Calculated properties

DFT-r2SCAN run on YAg2Zn4 [I4/mmm, No. 139] finished: wavelength (dip in reflectance) = 470 nm, reflectance (dip in reflectance) = 53 %
r²SCAN+rVV10 run on La6GeAs3S2 [C2/m, No. 12] finished: wavelength (dip in reflectance) = 690 nm, reflectance (dip in reflectance) = 26 %
DFT-r2SCAN run on Zr4InAsN2 [P-6m2, No. 187] finished: wavelength (dip in reflectance) = 490 nm, reflectance (dip in reflectance) = 49 %
DFT-r2SCAN run on MoCrRh6 [P4/mmm] finished: wavelength (dip in reflectance) = 500 nm, reflectance (dip in reflectance) = 68 %
DFT-r2SCAN run on CaYMg2 [P4/mmm, No. 123] finished: wavelength (dip in reflectance) = 600 nm, reflectance (dip in reflectance) = 49 %
DFT-r2SCAN run on Y6Mg2C [C2/m] finished: wavelength (dip in reflectance) = 460 nm, reflectance (dip in reflectance) = 36 %
DFT-r2SCAN run on LaYNiCu [F-43m, No. 216] finished: wavelength (dip in reflectance) = 460 nm, reflectance (dip in reflectance) = 38 %
DFT-r2SCAN run on Ti2Ge3Si [C2221] finished: wavelength (dip in reflectance) = 540 nm, reflectance (dip in reflectance) = 50 %
DFT-r2SCAN run on NbRhPt [Cmcm, No. 63] finished: wavelength (dip in reflectance) = 440 nm, reflectance (dip in reflectance) = 54 %
DFT-r2SCAN run on ZrNiRh2 [P4/mmm, No. 123] finished: wavelength (dip in reflectance) = 690 nm, reflectance (dip in reflectance) = 46 %
DFT-r2SCAN run on TaRh4Zn3 [P4/mmm, No. 123] finished: wavelength (dip in reflectance) = 740 nm, reflectance (dip in reflectance) = 50 %
DFT-r2SCAN run on L12 ZrRh3 finished: wavelength (dip in reflectance) = 540 nm, reflectance (dip in reflectance) = 43 %
DFT-r2SCAN run on YIrSi2 [Immm, No. 71] finished: wavelength (dip in reflectance) = 460 nm, reflectance (dip in reflectance) = 37 %
DFT-r2SCAN run on Ca2Cu3AgP4 [P-4m2] finished: wavelength (dip in reflectance) = 580 nm, reflectance (dip in reflectance) = 31 %
DFT-r2SCAN run on Ca2AgZn3Sn4 [P-4m2, No. 115] finished: wavelength (dip in reflectance) = 570 nm, reflectance (dip in reflectance) = 51 %
DFT-r2SCAN run on Mo4Zn5 [I4/mmm, No. 139] finished: wavelength (dip in reflectance) = 510 nm, reflectance (dip in reflectance) = 52 %
DFT-r2SCAN run on TiTa2Mo [P4/mmm, No. 123] finished: wavelength (dip in reflectance) = 520 nm, reflectance (dip in reflectance) = 48 %
DFT-r2SCAN run on Mo2RuAl [Immm] finished: wavelength (dip in reflectance) = 390 nm, reflectance (dip in reflectance) = 55 %
DFT-r2SCAN run on ScPdAgIn [F-43m] finished: wavelength (dip in reflectance) = 480 nm, reflectance (dip in reflectance) = 29 %
DFT-r2SCAN run on La2Ni2AsP [P-6m2, No. 187] finished: wavelength (dip in reflectance) = 700 nm, reflectance (dip in reflectance) = 38 %
DFT-r2SCAN run on Sr3Ir4Sn4 [I-43m, No. 217] finished: wavelength (dip in reflectance) = 500 nm, reflectance (dip in reflectance) = 35 %
DFT-r2SCAN run on HfZrPd [P4/mmm] finished: wavelength (dip in reflectance) = 450 nm, reflectance (dip in reflectance) = 54 %
DFT-r2SCAN run on Sr2PtZn3Ge4 [P-4m2, No. 115] finished: wavelength (dip in reflectance) = 540 nm, reflectance (dip in reflectance) = 43 %
DFT-r2SCAN run on AuSn5P4 [I4/mmm, No. 139] finished: wavelength (dip in reflectance) = 560 nm, reflectance (dip in reflectance) = 68 %